Simulation summary

tetragonal Pd4Se (P-421c) by r2SCAN+rVV10 => net spin moment 0.0 μB/atom
orthorhombic VMg2BiO6 (Pnma) by HSE06 => calculated E_g 4.6 eV
monoclinic Sr2CuP2O8 (C2/m) by r2SCAN => shear modulus of elasticity 31 GPa, Young's modulus E 82 GPa
hexagonal Mo3Zn2O8 (P63mc) by r2SCAN => electron polaron level depth (E_CBM − ε_pol) 0.83 eV, electron self-trapping energy 0.37 eV
monoclinic Al2Ca3As4 (C2/c) by HSE06 => calculated E_g 1.7 eV
orthorhombic Ir3Si4 (Pnma) by r2SCAN => calculated E_g 0.0 eV
fergusonite samarium orthoniobate by HSE06 => volume 13 Å^3/atom
tetragonal InVRu2(001) slab (P4/mmm) by r2SCAN => γ_surf 1.9 J/m²